Computed values

## RbBrF₆ (R3̄m), +1.5% biaxial strain in the (10-10) plane
PBEsol results
average volume per atom: 17 A^3/atom

## Ni2PtPd (P4/mmm)
MACE-MPA-0 (machine-learned potential) results
average volume per atom: 13 A^3/atom